Simulation summary

Formula, Symmetry, Case, Functional, Remark, Result
KAsF6, R-3, +3% uniaxial strain along [0001], PET-OMat-S (machine-learned potential), -, "energy relative to the unstrained cell 1.014 meV/atom; uniaxial stress, positive in tension 0.659 GPa"
LiAgGa2Se3Te, "P1, no. 1", lattice parameters set to LiAgAl2Se3Te values, DFT-HSE06, -, theoretical smallest direct gap 2.202 eV
IrCuAl2, Cmme, -, DFT-r2SCAN, -, formation energy -0.72 eV/atom
Ga3TeSe2, "Cm, no. 8", +0.5% (001) biaxial strain, rVV10, -, theoretical band gap 0.17 eV
Ca4AsSeSCl, "I-4m2, no. 119", under uniaxial strain of -1% in the [100] direction, B3LYP, -, theoretical band gap 2.64 eV
GaAuO3, "Cmmm, no. 65", -, DFT-r2SCAN, -, hole mass (harmonic mean over directions) 1.815 m_e; highest zone-centre vibration of the computed cell 794.8 cm⁻¹
MoW3N8, "P-6m2, no. 187", -, optB86b-vdW, -, hole mass (harmonic mean over directions) 0.446 m_e; energy of mixing from MoN2 and WN2 in the P-6m2 structure -0.550 meV/atom
Mn5Si, "R32, no. 155", -, DFT-PBEsol, -, density 7.967 g/cm³; mean distance to the nearest neighbour 2.436 Å; lattice constant a 4.232 Å; lattice constant c 12.21 Å; mean distance from the Mn site to its first shell of neighbours 2.454 Å
AgHg2InTe2Se2, "Fmm2, no. 42", -, DFT-r2SCAN, -, highest zone-centre vibration of the computed cell 189.3 cm⁻¹; energy of mixing from AgHg2InSe4 and AgHg2InTe4 in the I-42m structure 11.73 meV/atom
CdHgSTe, "R3m, no. 160", -, HISS, -, theoretical band gap 0.24 eV
TaHfWMo, F-43m, on the lattice of TaNbWMo, DFT-PBEsol, -, density of states within about 0.2 eV of the Fermi level 1.055 states/eV per atom; mean Fermi velocity 5.907 10⁵ m/s
AuIn2, Fm-3m, +1.6% uniaxial strain along [111], DFT-HSE06, without LO-TO splitting, highest zone-center phonon 118 cm-1
CsCdCuSe2, "Cmme, no. 67", -, DFT-HSE06, -, theoretical band gap 2.70 eV
PbSnSSe, "P2/m, no. 10", under uniaxial strain of -1% in the [100] direction, DFT-r2SCAN, without LO-TO splitting, highest zone-center phonon 204 cm-1
BaGa3Cd, "I4mm, no. 107", -, DFT-r2SCAN, -, formation energy -0.42 eV/atom
LuOI, "P4/nmm, no. 129", lattice parameters set to LaOI values, DD-r2SCANH, -, theoretical smallest direct gap 4.883 eV
BaAl2Se4, "I4/m, no. 87", -, MACE-MPA-0 (machine-learned potential), -, elastic constant C44 5.95 GPa; Poisson's ratio (Hill average) 0.341; longitudinal speed of sound in a polycrystal 2.826 km/s; transverse speed of sound in a polycrystal 1.389 km/s; elastic Debye temperature 150.4 K
CsLuO2, P63/mmc, -, DFT-PBEsol, -, formation energy -2.72 eV/atom
CuAl7, "P-1, no. 2", -, SCAN, -, density of states within about 0.2 eV of the Fermi level 0.336 states/eV per atom
Pt2AgAu, "P2/m, no. 10", "under biaxial strain of +2% in the (001) plane, other dimensions fixed", DFT-r2SCAN, -, lowest optical phonon at the zone centre (negative if imaginary) 64.20 cm⁻¹
K2Ba2AsP, "P-4m2, no. 115", -, MACE-MPA-0 (machine-learned potential), -, volume 38.1 Å³/atom
Cu2Lu2STe3, "C2, no. 5", -, MACE-MPA-0 (machine-learned potential), -, bulk modulus 44 GPa
LaIr2Al2, "I4/mmm, no. 139", -, DFT-HSE06, doubtful: it includes the strain energy of another functional's geometry, formation energy -0.98 eV/atom
Cd2Si2PSb2As, "C2, no. 5", -, DFT-HSE06, -, highest zone-centre vibration of the computed cell 439.4 cm⁻¹; energy of mixing from Cd2Si2PAs3 and Cd2Si2PSb3 in the C2 structure 23.75 meV/atom